DFT results

Within r2SCAN, the (010) surface of WMoGe2Si2 (Amm2) (6.9 Å film) is found to have a vacuum work function of 4.34 eV.
Within r2SCAN, Rh_Pd in pyrite-type PdN2 (Pa-3, no. 205) (1 in 8) is found to have a unit cell dimension a of 4.906 Å, an avg. dopant–NN distance (6 neighbors) of 2.105 Å and a ΔV_atom/V_atom of -7.095 %.
The (100) face of ordered Zr0.5Ti0.5O2 (P-421m, no. 113) (4.7 Å film) was studied in rigid-ion Morse (force field), where its surface energy σ equals 2.11 J/m2.
Within r2SCAN, a film, in (100) orientation, of Ba2SrS3 (about 11 Å thick ({110} on the underlying cubic axes), with Ra for the outermost Ba) is found to have a valence band maximum below the vacuum level of 3.69 eV.
The (010) face of BaCF (C2/m, no. 12) (4.3 Å film) was studied in r2SCAN, where its valence band maximum below the vacuum level equals 4.47 eV.
Within HSE06, Mn_Cr (site 1 of 2) in TiCrN2 (P-3m1, no. 164) (1 in 12) (remark: not the ground state) is found to have an electronic density of states near the Fermi level (within about 0.4 eV) of 0.175 states/eV per atom, a spin polarization near the Fermi level of -22.02 %, a total magnetization of the cell of 34.63 μB and a max. atomic spin moment ms of 4.167 μB.
Within PBEsol, the (001) face of La2Ni3Si2 (C2/m, no. 12) (17.8 Å film) is found to have a vacuum work function of 3.77 eV.
Cs3KAu2P2 (Pm, no. 6) was studied in HSE06, where its calculated largest gap near EF equals 1.380 eV and its calculated energy gap between occupied and unoccupied states equals 1.380 eV.
Within r2SCAN, Hf_As⁰ (next to 2 Hf, 4 Pd and 2 Ti) in Hf2TiPd4As4 (P1, no. 1) (33-atom cell, from the pure elements) is found to have a formation enthalpy of 0.96 eV.
Ni_Zn in zinc blende ZnS (1 in 16) was studied in PBEsol, where its total magnetization of the cell equals 2 μB and its max. atomic spin moment ms equals 1.166 μB.
Within HSE06, W_Mo in TiMoAlN (P63mc, no. 186) (1 in 8) is found to have an electronic density of states near the Fermi level (within about 0.4 eV) of 0.441 states/eV per atom.
Within r2SCAN, In_Sn in Sc4RuRh2Sn (R-3m, no. 166) (1 in 4) is found to have an electronic density of states near the Fermi level (within about 0.4 eV) of 0.467 states/eV per atom.